HSE run on PbCd4S3Se2 in R3m finished: calculated smallest direct gap = 1.592 eV